Calculations on HfTi5In6 in Immm with BEEF-vdW yield a density of electronic states g(E) within roughly 0.4 eV on either side of the Fermi level of 0.869 states/eV per atom.
Calculations on a neutral Zn-on-Al antisite in Y2ZnAl in Amm2 (24-atom cell) with BEEF-vdW yield a density of electronic states g(E) within roughly 0.4 eV on either side of the Fermi level of 1.067 states/eV per atom.
Calculations on Ti-site Na (Na(Ti)) (8-fold site) in Ti5Ge3 in P6_3/mcm (1 in 20) with GGA-PBEsol yield a density of electronic states g(E) within roughly 0.4 eV on either side of the Fermi level of 0.764 states/eV per atom.
Calculations on TiCoNiCu in Pmmm with BEEF-vdW yield a density of electronic states g(E) within roughly 0.4 eV on either side of the Fermi level of 0.459 states/eV per atom.
With GGA-PBEsol, we obtain for Mg2Au2Ag in P4/mbm (remark: doubtful) a density of electronic states g(E) within roughly 0.4 eV on either side of the Fermi level of 0.285 states/eV per atom.
Calculations on Au13Ag3 in Amm2 with r2SCAN+SOC (remark: doubtful) yield a density of electronic states g(E) within roughly 0.4 eV on either side of the Fermi level of 0.268 states/eV per atom.
With HSE, we obtain for O substituting for N (site 2 of 6) in Hf6ZrCN6 in Cm (1 in 18) a density of electronic states g(E) within roughly 0.4 eV on either side of the Fermi level of 0.232 states/eV per atom.
With vdW-DF2, we obtain for Pt-site Au (Au(Pt)) (site 1 of 2) in Pt4Cu3 in R3 (1 in 16) a density of electronic states g(E) within roughly 0.4 eV on either side of the Fermi level of 0.755 states/eV per atom.
With GGA-PBEsol, we obtain for Nb-site In (In(Nb)) in NbRh in P4/mmm (25% In) a density of electronic states g(E) within roughly 0.4 eV on either side of the Fermi level of 0.788 states/eV per atom.
Calculations on TaAsSe in Immm with TM yield a density of electronic states g(E) within roughly 0.4 eV on either side of the Fermi level of 0.504 states/eV per atom.
Calculations on UFe2B6 in Immm with GGA-PBEsol yield a density of electronic states g(E) within roughly 0.4 eV on either side of the Fermi level of 0.753 states/eV per atom, a spin polarisation in the vicinity of the Fermi level of 18.01 % and a maximum spin magnetic moment on a single atom of 0.729 Bohr magnetons.
With r²SCAN, we obtain for IrRh5Al6 in C2/m a density of electronic states g(E) within roughly 0.4 eV on either side of the Fermi level of 0.312 states/eV per atom.